Compound & Space group & Case & Functional & Remark & Enthalpy of formation [eV/atom] \\
\hline
Y3ScGa4O12 & Pm & - & DFT-PBEsol & - & -2.79 \\
tetragonal ordered Ga$_{0.5}$Al$_{0.5}$Se & I4/mcm & - & DFT (LDA) & doubtful: it includes the strain energy of another functional's geometry & -0.56 \\
trigonal Ga$_{2}$Pt$_{2}$ScSr & P$\bar{3}$m1 & - & DFT-r2SCAN & - & -1.06 \\
tetragonal PtFeTi$_{2}$ & P4/mmm & - & mBEEF & - & -0.65 \\
hexagonal AuGdGe & P6$_{3}$/mmc & - & PET-OMat-S (machine-learned potential) & - & -0.83 \\
ScTi2Cr3 & P4/mmm & - & DFT-r2SCAN & not the ground state; doubtful: it includes the strain energy of another functional's geometry & 0.19 \\
Al2STe2 & Imm2 & - & DFT-r2SCAN & - & -0.76 \\
orthorhombic calcium orthostannate (Ca$_{2}$SnO$_{4}$) & Fddd & - & DFT (LDA) & doubtful: it includes the strain energy of another functional's geometry & -2.70 \\
rhombohedral Zn$_{3}$CoMg$_{2}$ & R$\bar{3}$m & - & MACE-MPA-0 (machine-learned potential) & - & -0.15 \\
triclinic NiRhVTa$_{5}$ & P1 & P1-type order, 50% pairs of dissimilar atoms & DFT-r2SCAN & - & -0.19 \\
rhombohedral Cd$_{4}$GeTe$_{5}$ & R$\bar{3}$m & - & DFT-PBEsol & - & -0.24 \\
RuNiCoGa & F-43m & - & DFT-r2SCAN & - & -0.06 \\
Sn2GeSe3 & C2/c & - & PET-MAD-S 1.6 (machine-learned potential) & - & -0.31 \\
monoclinic Nb$_{2}$HfSi$_{3}$Ge$_{3}$ & C2 & - & DFT-PBEsol & - & -0.55 \\
rhombohedral cadmium zirconate (CdZrO$_{3}$) & R$\bar{3}$ & - & DFT-r2SCAN & - & -2.72 \\
Hf5C4N & R-3m & - & DFT-r2SCAN & - & -1.34 \\
CsRb2BiO4 & I-42m & - & DFT-HSE06 & - & -1.23 \\
cubic Cd$_{3}$Nb & Pm$\bar{3}$m & - & DFT-HSE06 & doubtful: it includes the strain energy of another functional's geometry & 0.15 \\
rhombohedral OsLiF$_{6}$ & R$\bar{3}$ & - & DFT-PBEsol & - & -2.13 \\
tetragonal Pb$_{2}$Pt$_{5}$Sc & I4/mmm & - & DFT-PBEsol & - & -0.54 \\
orthorhombic GeBi$_{2}$S$_{2}$Te$_{2}$ & Pmm2 & - & optB86b-vdW & doubtful: it includes the strain energy of another functional's geometry & -0.17 \\
tetragonal Al$_{2}$NiCo & I4/mmm & - & DFT-r2SCAN & - & -0.60 \\
rhombohedral Mo$_{5}$Ta$_{3}$ & R32 & - & MACE-MPA-0 (machine-learned potential) & - & 0.01 \\
tetragonal Sn$_{3}$Ge$_{3}$Se$_{5}$Te & P4mm & - & DFT (LDA) & doubtful: it includes the strain energy of another functional's geometry & -0.32 \\